Formula & Symmetry & Theory & Result \\
\hline
Cs4CdU3O12 & Im-3m & DFT (r2SCAN) & electron density-of-states effective mass 28 mₑ; effective DOS Nc (T = 300 K) 3.7e+21 cm⁻³; energy distance from the lowest conduction band to the next 0.00 eV; hole eff. mass 2.8 mₑ; density of states effective mass of holes 9.1 mₑ; valence band effective density of states Nv at 300 K 6.9e+20 cm⁻³ \\
CsRbFeF6 & I-4m2 & r²SCAN+U & electron density-of-states effective mass 2.5 mₑ; effective DOS Nc (T = 300 K) 9.9e+19 cm⁻³; spin splitting between the conduction band edges 1.82 eV; hole eff. mass 13 mₑ; density of states effective mass of holes 10 mₑ; valence band effective density of states Nv at 300 K 8e+20 cm⁻³ \\
Fe2O(BO3) & Pmc21 & r²SCAN+U & electron density-of-states effective mass 9.8 mₑ; effective DOS Nc (T = 300 K) 7.7e+20 cm⁻³; energy difference from the first conduction band to the next with the same spin 0.43 eV; hole eff. mass 19 mₑ; density of states effective mass of holes 21 mₑ; valence band effective density of states Nv at 300 K 2.4e+21 cm⁻³ \\
Li2Ba2Pb7(P4O13)2(P2O7)2 & P-1 & DFT (r2SCAN) & electron density-of-states effective mass 2.4 mₑ; effective DOS Nc (T = 300 K) 9.3e+19 cm⁻³; energy distance from the lowest conduction band to the next 0.20 eV; hole eff. mass 14 mₑ; density of states effective mass of holes 8.9 mₑ; valence band effective density of states Nv at 300 K 6.7e+20 cm⁻³ \\
BaMgS2 & P4/nmm & r²SCAN+rVV10 & electron density-of-states effective mass 0.47 mₑ; effective DOS Nc (T = 300 K) 8.1e+18 cm⁻³; energy distance from the lowest conduction band to the next 0.24 eV; hole eff. mass 0.63 mₑ; density of states effective mass of holes 3.7 mₑ; valence band effective density of states Nv at 300 K 1.8e+20 cm⁻³ \\
LiAg2IrF8 & P2/m & r²SCAN+rVV10 & electron density-of-states effective mass 6.4 mₑ; effective DOS Nc (T = 300 K) 4.1e+20 cm⁻³; energy difference from the first conduction band to the next with the same spin 0.14 eV; hole eff. mass 13 mₑ; density of states effective mass of holes 16 mₑ; valence band effective density of states Nv at 300 K 1.6e+21 cm⁻³ \\
Pb2PtF8 & C2/m & DFT (r2SCAN) & electron density-of-states effective mass 2.8 mₑ; effective DOS Nc (T = 300 K) 1.2e+20 cm⁻³; energy distance from the lowest conduction band to the next 0.91 eV; hole eff. mass 2.1 mₑ; density of states effective mass of holes 2.1 mₑ; valence band effective density of states Nv at 300 K 7.9e+19 cm⁻³ \\
C7H13N3O5 & P21 & r²SCAN+rVV10 & electron density-of-states effective mass 13 mₑ; effective DOS Nc (T = 300 K) 1.2e+21 cm⁻³; energy distance from the lowest conduction band to the next 0.00 eV; hole eff. mass 14 mₑ; density of states effective mass of holes 9.7 mₑ; valence band effective density of states Nv at 300 K 7.5e+20 cm⁻³ \\
Li2SnBr6 & R-3 & r²SCAN+rVV10 & electron density-of-states effective mass 2.7 mₑ; effective DOS Nc (T = 300 K) 1.1e+20 cm⁻³; energy distance from the lowest conduction band to the next 3.26 eV; hole eff. mass 2.2 mₑ; density of states effective mass of holes 4.5 mₑ; valence band effective density of states Nv at 300 K 2.4e+20 cm⁻³ \\
AuAlS2 & P63/mmc & DFT (r2SCAN) & electron density-of-states effective mass 0.66 mₑ; effective DOS Nc (T = 300 K) 1.3e+19 cm⁻³; energy distance from the lowest conduction band to the next 0.87 eV; hole eff. mass 0.72 mₑ; density of states effective mass of holes 2.8 mₑ; valence band effective density of states Nv at 300 K 1.2e+20 cm⁻³ \\
SrCuH2F8 & P-1 & DFT (r2SCAN) & electron density-of-states effective mass 17 mₑ; effective DOS Nc (T = 300 K) 1.7e+21 cm⁻³; energy difference from the first conduction band to the next with the same spin 0.54 eV; density of states effective mass of holes 22 mₑ; valence band effective density of states Nv at 300 K 2.6e+21 cm⁻³; energy separation to the next valence band of the same spin 0.52 eV \\
Ba4SbSe2Br & I4/mmm & r²SCAN+rVV10 & electron density-of-states effective mass 0.64 mₑ; effective DOS Nc (T = 300 K) 1.3e+19 cm⁻³; energy distance from the lowest conduction band to the next 0.00 eV; hole eff. mass 0.43 mₑ; density of states effective mass of holes 0.73 mₑ; valence band effective density of states Nv at 300 K 1.6e+19 cm⁻³ \\